Calculated properties

formula & case & theory & remark & lowest principal static k-value & middle principal value of the diagonalised static permittivity tensor & largest principal static dielectric constant \\
\hline
rutile TiO2 with 1 B for Ti and 1 interstitial H in 16 formula units & lowest arrangement found, stress-free, space group P1, the ideal rutile cell's axes a ≤ b, single domain at 0 K and fixed strain & LDA & the same calculation in r2SCAN+rVV10 missed its lab check; the rutile cell can't hold a distortion that may lower it; the cell is polar, so this may be a frozen ferroelectric's response; undoped rutile TiO2 comes out much too soft & 93.2 & 110 & 154 \\
perovskite BaTiO$_3$ with 1 Bi and 1 K for Ba per 8 formula units & most stable configuration found, fully relaxed cell, monoclinic Cm, pseudocubic a ≤ b ≤ c, monodomain, constant strain, T = 0 K & r2SCAN+rVV10 with PBEsol's Born charges and ε∞ & this method missed its lab check; a very soft mode makes the permittivity uncertain along one axis; functionals give different space groups; the cell is polar, so this may be a frozen ferroelectric's response & 19.5 & 472 & 520 \\
perovskite SrZrO3 with 1 La for Sr and 1 Na for Sr in 8 formula units & lowest arrangement found, stress-free, space group Pm, pseudocubic axes a ≤ b ≤ c, single domain at 0 K and fixed strain & LDA & the same calculation in r2SCAN+rVV10 missed its lab check; the cell is polar, so this may be a frozen ferroelectric's response & 29.9 & 32.9 & 36.9 \\
Ga/W co-substituted rutile TiO$_2$ (2 Ga and 1 W per 16 f.u., each replacing one Ti) & lowest-energy configuration found, zero stress, Fmm2, ideal rutile axes a ≤ b, single domain at 0 K, clamped strain & GGA-PBEsol & the same calculation in r2SCAN+rVV10 missed its lab check; a very soft mode makes the permittivity uncertain along one axis; functionals disagree over twofold along one direction; the cell is polar, so this may be a frozen ferroelectric's response; undoped rutile TiO2 comes out much too soft & 366 & 435 & 900 \\
Ce-doped CaTiO$_3$ perovskite (1 Ce replacing Ti per 8 f.u.) & stress-free cell, P1, pseudocubic setting a ≤ b ≤ c, monodomain state at 0 K, mechanically clamped & r2SCAN+rVV10 with PBEsol's Born charges and ε∞ & this method missed its lab check; the cell is polar, so this may be a frozen ferroelectric's response; r2SCAN+rVV10 overestimates undoped CaTiO3's permittivity & 56.9 & 64.2 & 69.9 \\
rutile TiO2 with 1 In for Ti and 1 Sb for Ti in 16 formula units & lowest arrangement found, stress-free, space group Fmm2, the ideal rutile cell's axes a ≤ b, single domain at 0 K and fixed strain & LDA & the same calculation in r2SCAN+rVV10 missed its lab check; the rutile cell can't hold a distortion that may lower it; a very soft mode makes the permittivity uncertain along one axis; functionals disagree over twofold along one direction; functionals disagree on whether it's polar; the cell is polar, so this may be a frozen ferroelectric's response; undoped rutile TiO2 comes out much too soft & 402 & 740 & 1230 \\
rock-salt BaO supercell with 2 of its 16 Ba atoms replaced by Mg & single SQS, zero stress, Cm, pseudocubic a ≤ b ≤ c, monodomain, 0 K, clamped & LDA & the same calculation in r2SCAN+rVV10 missed its lab check; the cell is polar, so this may be a frozen ferroelectric's response & 29.6 & 30.2 & 32.3 \\
perovskite SrZrO$_3$ supercell of 8 formula units with 2 Zr replaced by In and 1 O removed & lowest-energy config. found, stress = 0, SG Pm, pseudocubic a ≤ b ≤ c, single domain, 0 K, const. strain & GGA-PBEsol & the same calculation in r2SCAN+rVV10 missed its lab check & 25.5 & 28.9 & 33.7 \\
Ruddlesden-Popper phase Sr$_5$Ti$_4$O$_{13}$ with 2 Zr substituted for Ti in a cell of 2 formula units & lowest arrangement found, stress-free, space group Cc, the ideal Ruddlesden-Popper cell's axes a ≤ b, single domain at 0 K and fixed strain & LDA & the same calculation in r2SCAN+rVV10 missed its lab check; the cell is polar, so this may be a frozen ferroelectric's response & 33.4 & 143 & 151 \\
perovskite CaTiO3 with 1 Sc for Ti and 1 interstitial H in 8 formula units & lowest arrangement found, stress-free, space group P1, pseudocubic axes a ≤ b ≤ c, single domain at 0 K and fixed strain & GGA-PBEsol & the same calculation in r2SCAN+rVV10 missed its lab check; the cell is polar, so this may be a frozen ferroelectric's response; r2SCAN+rVV10 overestimates undoped CaTiO3's permittivity & 50.3 & 95.7 & 201 \\
LaLuO$_3$ perovskite & (111) film at 0% biaxial strain, space group Pnma, pseudocubic axes a ≤ b ≤ c, single domain at 0 K and fixed strain & GGA-PBEsol & not checked against measurements & 26.4 & 29.6 & 37.6 \\
Pb-doped BaTiO$_3$ perovskite (1 Pb replacing Ba per 8 f.u.) & fully relaxed, space group R3m, pseudocubic a ≤ b ≤ c, single-domain response at constant strain, 0 K & r2SCAN+rVV10 with PBEsol's Born charges and ε∞ & this method missed its lab check; the cell is polar, so this may be a frozen ferroelectric's response & 32.4 & 80.6 & 80.6 \\